First-principles data

HSE06@PBE gives a 2D slab of SiP (-2% biaxial strain in its plane) an IP of 6.14 eV.
DFT (PBEsol) predicts that PtTaSi2 in Pmn2_1 has an E_form of -0.44 eV atom⁻¹.
PBE+U predicts that Ruddlesden-Popper Sr3Fe2O6 in I4/mmm has a total magnetic moment per atom of 0.00 μB/atom.
DFT (PBEsol) predicts that PbCd2Se3 in I-4m2 (remark: without LO-TO splitting) has an ω_max(Γ) of 178 1/cm.
HSE06@PBE gives β-Ge3N4 (+1.6% uniaxial strain along [0001], other dimensions held) a calculated bandgap energy of 3.06 eV.
PBE+U predicts that FeSr2SbO6 in C2/m has a cell volume per atom of 12.9 Å³ per atom.
SevenNet-0 (machine-learned potential) gives Cd4SSe3 in Pm a cell volume per atom of 29.0 Å³ per atom.
DFT (PBEsol) gives Zn3LaSi2 in P6/mmm (started as P63/m) a mean density of states in a window of roughly ±0.4 eV centred on E_F of 0.440 states/eV per atom and an energy per atom referenced to the P6/mmm structure of 2.72 meV per atom.